Calculated properties

ωB97M-V//ωB97X-D3(BJ) gives the gas-phase dissociative ionization e⁻ + TaF4(OiPr) → TaF4 + OiPr⁺ (rearranged) + 2 e⁻ (remark: not checked against measurements) a thermochemical threshold Eth(0 K) of 10.25 eV.